Ca2Cu3AgGe4 (space group P-4m2) / r2SCAN meta-GGA / ε_1 at 633 nm -11 / imaginary dielectric function ε_2(633 nm) 8.5